With PBEsol, we obtain for a sheet of ZrTe2 (+1% uniaxial strain along a shortest lattice vector) (remark: without LO-TO splitting) a highest zone-center phonon of 218 cm-1.
With PBEsol, we obtain for Ga2PSb (P-4m2) (+1.5% biaxial strain in the (001) plane) a volume of 24.5 Å³/atom.
With HSE06@PBE, we obtain for rhombohedral ordered Na₀.₅Li₀.₅Ta₀.₅Nb₀.₅O₃ (R3) a calculated band gap of 5.05 eV.
With TPSS, we obtain for monoclinic ordered W₀.₇₅Mo₀.₂₅ (P2/m) (-0.75% [100] uniaxial strain) a density of states within about 0.2 eV of the Fermi level of 0.482 states/eV per atom.
Calculations on rhombohedral ordered In₀.₅GaAl₀.₅O₃ (R3) with LDA (remark: doubtful: it includes the strain energy of another functional's geometry) yield a formation energy of -2.38 eV/atom.
Calculations on cubic Fe (elemental iron) (Fm3̄m) with PBE (remark: doubtful) yield a density of states within about 0.2 eV of the Fermi level of 1.608 states/eV per atom, a mean Fermi velocity of 3.759 10⁵ m/s, a shear modulus (Hill average) of 172.0 GPa, a Young's modulus (Hill average) of 429.4 GPa, an elastic constant C11 of 422.4 GPa and an elastic constant C12 of 215.8 GPa. When Fe (Im-3m) is measured, the Young's modulus is 197 GPa (298 K). When Fe (α, Im-3m) is measured, the shear modulus is 80 GPa (298 K).
With RPBE, we obtain for trigonal LiTi₃S₆ (P3̄m1) a density of states within about 0.2 eV of the Fermi level of 0.355 states/eV per atom.
Calculations on monoclinic ordered Zr₀.₅Ti₀.₅Ta₂Si₆ (P2) with PET-MAD-S 1.6 (machine-learned potential) (remark: without LO-TO splitting) yield a highest zone-center phonon of 391 cm-1.
Calculations on GaIn2N3 (P3m1) (on the lattice of GaY2N3) with PBEsol yield a calculated band gap of 0.00 eV.
Calculations on tetragonal W₄Ag (I4/mmm) with PET-OMat-S (machine-learned potential) yield a formation energy of 0.45 eV/atom.
With RPBE, we obtain for a two-dimensional (2D) nanosheet of Zr₃SSe₅ a calculated band gap of 0.59 eV.
Calculations on triclinic SbPF₁₀ (P1̄) with r2SCAN+D3(BJ) yield an electron effective mass of 1.26 m_e.